Computed values

Q: What does PBE give for AgInOS [P3m1]?
A: The volume is 20.3 Å³ per atom.